- ordered Ga0.5Al0.5P (P3m1): DFT (PBEsol) energy of formation -0.48 eV per atom
- Mg4SiGe3N8 (P1): DFT (PBEsol) hole mass (harmonic mean over directions) 1.742 m_e, energy of mixing from MgGeN2 and MgSiN2 in the Pna21 structure 3.398 meV/atom
- YRh3C (Pm-3m), neutral C vacancy, 40-atom cell: PBE0 theoretical gap between filled and empty levels 0.000 eV
- Sn, (100)-oriented film, about 9 Å thick: DFT (PBEsol) lattice constant a 3.161 Å, lattice constant b 5.811 Å, mean distance to the nearest neighbour 3.001 Å, height between the outermost atoms 5.565 Å
- TiVO4 (P-421m): vdW-DF-cx theoretical band gap 0.00 eV
- Fe2CoNi (110) surface (P4/mmm), 8.1 Å film: BLYP theoretical band gap 0.00 eV
- AgPS3 (C2/m), neutral S-on-Ag antisite, 30-atom cell, from the pure elements: DFT (PBEsol) defect formation energy 1.20 eV
- TiNiCu (110) surface (I4mm), 6.6 Å film: DFT (PBEsol) theoretical band gap 0.00 eV
- Sr2Ba2IrRhO8 (Amm2): SevenNet-0 (machine-learned potential) volume 15.1 Å³ per atom
- In2AlN3 (010) surface (Imm2), 20.3 Å film: DFT (PBE) (remark: doubtful: it includes the strain energy of another functional's geometry) surface energy 1.48 J/m²
- Na2HgO2 (110) surface (I4/mmm), 7.4 Å film: DFT (PBE) electron affinity 2.95 eV
- Cr3Si (110) surface (Fm-3m), 8.0 Å film: DFT (PBE) (remark: doubtful: it includes the strain energy of another functional's geometry) surface energy 2.45 J/m²
- HfZrTi2O8 (Pm): optB88-vdW hole mass (harmonic mean over directions) 2.029 m_e
- ordered Hg0.6Zn0.4Te (Imm2): DFT (r2SCAN) density 6.990 g/cm³, mean distance to the nearest neighbour 2.721 Å, lattice constant a 4.510 Å, lattice constant b 22.64 Å, lattice constant c 6.378 Å, mean distance from Hg to its 4 nearest neighbours 2.833 Å
- RuNiSi2 (P21), zinc-for-nickel substitution (Zn_Ni), under -2% of biaxial strain in the (001) plane, 1 in 8: DFT (PBEsol) lattice constant a 4.467 Å, lattice constant b 4.510 Å, lattice constant c 4.692 Å, mean distance from the doped site to its 13 nearest neighbours 2.642 Å, change in volume per atom 0.843 %
- MgZn3S2Se2 (P3m1), neutral sulfur vacancy (V_S) (next to 3 Mg and 1 Zn), 32-atom cell, from the pure elements: DFT (r2SCAN) defect formation energy 4.39 eV